Computed values

At the r²SCAN+rVV10 level, the reaction Hf-O + H2 → Hf-H + H-O of one molecule with one Hf-O bond in vitreous HfO<sub>2</sub> (reaction at one typical 2 Å bond, where the attacked Hf has 5 O ligands and the departing O binds 4 Hf at 102°, 108° and 123° to that bond) (remark: barely checked against measurements; a learned potential made the glass; other bonds change too; probably about 0.2 eV too low, to judge by coupled cluster on molecules; the search is unsure in glasses with a metal; the attacked bond doesn't fully break; a higher saddle may lie on the way) shows a transition-state energy (relative to the free gas and the empty glass) of 1.97 eV.

At the r²SCAN-D4//ωB97X-D3(BJ) level, the gas-phase dissociative ionization e⁻ + Ru(C2Me2)(CO)4 → Ru(C2Me2)(CO)3 + CO⁺ + 2 e⁻ (C2Me2: 2-butyne) (remark: not checked against measurements) shows a thermochemical threshold energy at 0 K of 14.78 eV.

At the r²SCAN+rVV10//rev-vdW-DF2 level, cyclo[C(CH<sub>2</sub>CH<sub>3</sub>)CH(O)CHCHCHCH]_ads → cyclo[C(CH<sub>2</sub>CH<sub>2</sub>)CH(O)CHCHCHCH]_ads + H_ads at the ruthenium (10-15) surface (remark: not checked against measurements) shows a reaction energy (each species adsorbed separately) of -0.40 eV.

According to hybrid DFT (HSE06), a silicon vacancy near the interface between SiO<sub>2</sub> and Si<sub>0.75</sub>Ge<sub>0.25</sub>(001) strained to the Si lattice (interface 2, 2.0 Å into Si<sub>0.75</sub>Ge<sub>0.25</sub>, 4×Si coordination) (remark: one site in one model; one charge is only metastable; the defect moves or rebonds away from this site; includes a wider rearrangement of the stack; not converged with the cell's size; this method missed its lab check) has a transition level above valence band of Si0.75Ge0.25 (+2/0) of -0.70 eV, a transition level below conduction band of Si0.75Ge0.25 (+2/0) of 1.61 eV, a transition level above valence band of amorphous SiO2 (+2/0) of 3.69 eV, a transition level below conduction band of amorphous SiO2 (+2/0) of 3.78 eV, a transition level above valence band of Si0.75Ge0.25 (0/-1) of 1.29 eV and a transition level below conduction band of Si0.75Ge0.25 (0/-1) of -0.37 eV.

According to DFT-PBEsol, the Cl<sub>i</sub> defect in CuAl in C2/m (unit cell angle β = 125°) (remark: not checked against measurements; a host atom left its site as it relaxed) has a formation energy relative to that of Cl's most stable site (extreme Cu-rich limit, where a native defect costs no energy) of 0.67 eV, a formation energy relative to that of Cl's most stable site (extreme Al-rich limit, where a native defect costs no energy) of 0.96 eV and a formation energy relative to that of Cl's most stable site (chemical potentials midway between their two extremes) of 0.73 eV.

According to DFT (r2SCAN), a Zn atom (bonded to 4 O; 2.56 Å from the defect) at interstitial H (charge -1; as a hydroxyl; nearest metals Ga at 2.3 Å, Ga at 2.4 Å, Zn at 2.6 Å, Zn at 2.6 Å and Zn at 2.6 Å) in amorphous In-Ga-Zn oxide (In:Ga:Zn = 2:1:1) (remark: not checked against measurements; a learned potential made the glass; it may ionize in a larger cell; metals trap two of the electrons, and in HSE06 such forms are almost never as stable as charge +1; without the cell's charged background, about 0.2 eV higher per unit of positive charge; with the core hole its sign may differ) has an initial-state Zn 1s binding-energy shift (relative to its element's mean in the defect-free film) of 0.69 eV and an initial-state Zn 1s binding-energy shift (relative to the same atom without the defect) of 0.53 eV.

According to ωB97M-V//ωB97X-D3(BJ), loss of I⁻ from gaseous ReI<sub>4</sub>⁻ to give ReI<sub>3</sub> (remark: not checked against measurements) has a dissociation energy at 0 K of 2.69 eV.

At the scalar-relativistic r²SCAN level, the isolated neutral Mo–Te diatomic system (lowest electronic state identified) shows an energy of the next electron configuration found above the lowest (2.2 Å apart) of 0.89 eV.

At the r²SCAN on r²SCAN+rVV10 geometries level, a free-standing (011) film of 8 cation layers cut from antipolar orthorhombic (Pbca) ZrO2 (indexed on a 10.1 × 5.3 × 5.1 Å cell, with 6 H2O taken up on each face per 74 Å² cell) (remark: not checked against measurements) shows an energy relative to the bulk monoclinic (P21/c) phase and free H2O at 0 K of -6.2 meV per cation and an energy of the crystal that it was cut from relative to the bulk monoclinic (P21/c) phase of 39.8 meV per cation.

According to binary-encounter-Bethe (BEB) theory on Hartree-Fock orbitals with an ωB97M-V threshold, gaseous AlCl3(NH3) (name: amminetrichloroaluminium) (remark: not checked against measurements) has a peak total electron-impact ionization cross section of 14.6 Å² and an electron energy at the peak of the ionization cross section of 70 eV.

According to dielectric-dependent range-separated hybrid r²SCAN, interstitial Hf inside the layer in free-standing monolayer 1T-HfS2 (remark: such values missed their lab check) has a transition level above valence band (+2/+1) of 1.78 eV, a transition level below conduction band (+2/+1) of 1.27 eV and a transition level relative to the vacuum level (+2/+1) of -5.71 eV.

According to DFT (r2SCAN), the N<sub>i</sub> defect in copper (Cu) in Fm-3m (NH<sub>3</sub>/H<sub>2</sub> atmosphere at 1 bar per gas, in the absence of compound formation) (remark: this method missed its lab check on heats of solution) has a log10 of the solubility in N atoms per host atom (100 °C) of -34.3, a log10 of the solubility in N atoms per host atom (400 °C) of -18.5 and a log10 of the solubility in N atoms per host atom (800 °C) of -10.9.

According to TASK, V_O defect in the interface region of a-Al<sub>2</sub>O<sub>3</sub> on a-In<sub>3</sub>GaZn<sub>2</sub>O<sub>8</sub> (mixed In/Zn coordination (3 In, 1 Zn), 2.6 Å inside a-In<sub>3</sub>GaZn<sub>2</sub>O<sub>8</sub> from interface 1) (remark: one site in one model; a metastable level in HSE06; the glass itself may hold the carrier; the defect moves or rebonds away from this site; not converged with the cell's size; a lower structure may be missing; the same calculation in HSE06 missed its lab check) has a transition level above valence band of amorphous In3GaZn2O8 (+2/+1) of 1.32 eV.

According to LC-ωPBE-D3(BJ)/SMD//B3LYP-D4, Si–O bond cleavage in SiF<sub>3</sub>-OSi(OH)<sub>3</sub> (SiO<sub>2</sub> cluster model) by HF with H<sub>3</sub>PO<sub>4</sub> in aqueous solution (3 additional explicit water molecules, 1 M preassociated etchant, associative pathway) (remark: this method missed its lab check; the change with temperature is unreliable) has a log10 of the Eyring rate per bond in s⁻¹ (80 °C, 1 mol/L of preassociated etchant) of 5.6 and a log10 of the Eyring rate per bond in s⁻¹ (160 °C, 1 mol/L of preassociated etchant) of 4.7.

According to RPBE, the Σ59 (553)[1-10] symmetric tilt grain boundary in CsCl-type NiAl (remark: not checked against measurements) has a work of separation of 2.60 J/m².

According to DFT (r2SCAN), an O atom (bonded to 3 In and 1 Ga; 3.90 Å from the defect) at an O vacancy holding two H (charge +2; as one H on metal and a hydroxyl; the missing O was bonded to 2 In, 1 Ga and 1 Zn; nearest metals Ga at 1.9 Å, Zn at 2.4 Å, In at 2.7 Å, In at 3.0 Å and In at 3.7 Å) in a-In–Ga–Zn–O with cation ratio In:Ga:Zn = 3:2:1 (remark: not checked against measurements; a learned potential made the glass; without the cell's charged background, about 0.2 eV higher per unit of positive charge; with the core hole its sign may differ) has an initial-state O 1s binding-energy shift (relative to its element's mean in the defect-free film) of -0.34 eV and an initial-state O 1s binding-energy shift (relative to the same atom without the defect) of 0.26 eV.

According to rev-vdW-DF2, Rh(CH2CHCCH2) adsorbed on Rh(111) has a shortest bond from adsorbate Rh to surface Rh of 2.55 Å, a shortest bond from adsorbate C to surface Rh of 2.12 Å, a Rh-C bond length within the adsorbate of 2.04 Å and a longest C-C bond length within the adsorbate of 1.47 Å.

At the PBE0-D3(BJ)//ωB97X-D3(BJ) level, the gas-phase dissociative ionization e⁻ + SbH2(tBu) → SbH2 + tBu⁺ + 2 e⁻ (remark: not checked against measurements) shows a thermochemical threshold energy at 0 K of 8.69 eV.

At the r²SCAN+rVV10 level, the reaction N-AlMe2* + NH3 → N-AlMe(NH2)* + CH4 (co-reactant's ligand exchange; following N-H* + AlMe3 → N-AlMe2* + CH4; the grafted Al is bonded to one N and one NH2 of the surface) on AlN (10-10) surface, NH<sub>2</sub>:Al = 1:1 and H:N = 1:1 in the top layer, NH<sub>2</sub> on Al and H on N (cell cross-section 0.93 nm² parallel to the surface) (remark: this method missed its lab check on barriers; a higher saddle may lie on the way) shows an activation barrier (from the adsorbed state) of 1.60 eV, a transition-state energy (relative to the separated reactants) of 1.21 eV and a reverse barrier (from the adsorbed products) of 1.94 eV.

At the r²SCAN+rVV10 level, the F-terminated α-cristobalite SiO<sub>2</sub>(101) surface (4.9 F/nm²) after replacement of 1.2 O atoms per nm² with 2 F each (simulation cell with a 1.63 nm² cross-section parallel to the surface) shows a mean Bader charge (added F bonded to 1 Si) of -0.86 e and a mean F-Si bond length (added F bonded to 1 Si) of 1.574 Å.

According to DFT-PBEsol, KTaO<sub>3</sub> with the perovskite structure ((001) film at +2% biaxial strain, space group Amm2, pseudocubic axes a ≤ b, single domain at 0 K and fixed strain) (remark: the same calculation in r2SCAN+rVV10 missed its lab check; the cell is polar, so this may be a frozen ferroelectric's response; the soft mode is very sensitive to the pseudopotentials) has a permittivity between fields of ±1 MV/cm (normal to the film) of 52.3, a polarization induced by 1 MV/cm (normal to the film) of 4.54 μC/cm² and an energy density stored at 1 MV/cm (normal to the film) of 2.28 J/cm³.

According to binary-encounter-Bethe (BEB) theory on Hartree-Fock orbitals with an ωB97M-V threshold, gaseous Sb(SiMe3) (name: (trimethylsilyl)antimony) (remark: not checked against measurements) has an electron-impact ionization rate coefficient (Maxwellian electrons, kT = 2 eV) of 1.4e-15 m³/s, an electron-impact ionization rate coefficient (Maxwellian electrons, kT = 3 eV) of 7.8e-15 m³/s, an electron-impact ionization rate coefficient (Maxwellian electrons, kT = 5 eV) of 3.7e-14 m³/s and an electron-impact ionization rate coefficient (Maxwellian electrons, kT = 10 eV) of 1.5e-13 m³/s.

According to PBE0-D3(BJ)//ωB97X-D3(BJ), the gas-phase electron-impact dissociative ionization e + CHBr → CBr⁺ + H + 2e (remark: a ground state's spin is unsure) has a thermochemical threshold energy at 0 K of 12.21 eV.

At the DFT-PBEsol level, layered hexagonal ZnO doped with 66.7 cat% Mg, held flat (ε<sub>xx</sub> = ε<sub>yy</sub> = +2% referred to the wurtzite phase's (0001) plane, one SQS realization, Mg<sub>32</sub>Zn<sub>16</sub>O<sub>48</sub>) (remark: not checked against measurements) shows an energy relative to the wurtzite film of 37.7 meV per formula unit.

At the r²SCAN molecular dynamics level, one impact of a neutral 6.8 eV Xe atom on bare Pt(111) (incident at 45° from the normal, on a line that passes 1.61 Å from Pt at the top and 0.84 Å from Pt at the top, slab at 0 K) (remark: one trajectory, not a mean) shows a greatest depth of the Xe (below the host's highest atom, negative above it) of -2.05 Å, a closest approach of the projectile to any Pt atom of 2.19 Å and a greatest recoil energy of any of the slab's Pt atoms of 1.21 eV.

According to DFT (r2SCAN), the Y<sub>Ga</sub> defect in ordered Ga<sub>0.125</sub>Al<sub>0.875</sub>N in Cm (ordered alloy) has a unpaired electrons (charge +1) of 1 and a unpaired electrons (charge 0) of 0.0.

At the harmonic transition-state theory on rev-vdW-DF2 level, the loss of one H atom from adsorbed CH<sub>3</sub>CCHCCH to the Al/Ir-terminated IrAl(110) surface, leaving CH<sub>2</sub>CCHCCH* and H* (remark: this method missed its lab check on barriers) shows a log10 of the forward rate constant in s⁻¹ (200 °C) of 3.6, a log10 of the forward rate constant in s⁻¹ (300 °C) of 5.0, a log10 of the forward rate constant in s⁻¹ (400 °C) of 6.1 and a log10 of the backward rate constant in s⁻¹ (300 °C, per site at unit coverages) of 5.5.

At the DFT (r2SCAN) level, Fd-3m Ge with [B_Ge] = 1.4×10²¹ cm⁻³ (3.12% of lattice sites) (neutral dopants in a periodic supercell, undoped r2SCAN lattice parameters, without SOC, CBM taken at L) (remark: not checked against measurements) shows a dopant scattering potential for holes (rms matrix element times cell volume, between states 0.78 Å⁻¹ apart and 0.40 eV from the band edge) of 22 eV Å³.

At the ωB97M-V//r²SCAN+rVV10 level, the reaction HfH* + F* + H2(g) → HfH2* + HF(g) at a top Hf atom (originally bonded to 6 F) on amorphous HfF4 (1.39 nm² cell) (remark: not checked against measurements; one site of one small amorphous model) shows a reaction energy of the ligand's uptake of 1.92 eV.

At the DFT (r2SCAN) level, Ni<sub>2</sub>Al<sub>3</sub> in P-3m1 (D513 structure) shows a Bader charge of Al (on the site beside 5 Ni and 6 Al) of 1.73 e, a Bader charge of Ni (on the site beside 8 Al and 3 Ni) of -2.65 e and a Bader charge of Al (on the site beside 6 Ni and 6 Al) of 1.84 e.

At the scalar-relativistic PBE0 level, an isolated pair of neutral F and Ge atoms (lowest electronic state found, relative to the separate atoms) (remark: not checked against measurements) shows an interaction energy (0.15 Å apart) of 9670.1 eV, an interaction energy (0.2 Å apart) of 5527.9 eV, an interaction energy (0.25 Å apart) of 3523.7 eV, an interaction energy (0.3 Å apart) of 2347.7 eV, an interaction energy (0.35 Å apart) of 1583.4 eV and an interaction energy (0.4 Å apart) of 1098.1 eV.

According to hybrid DFT (HSE06), Vac<sub>O</sub>-N<sub>O</sub> in wurtzite zinc monoxide in P6<sub>3</sub>mc (net charge 0, electron spin 1/2, roughly Cs local symmetry) (remark: this charge is never the stable one) has a net spin on all the N atoms of 0.07 electrons, a net spin on all the O atoms of 0.29 electrons and a net spin on all the Zn atoms of 0.64 electrons.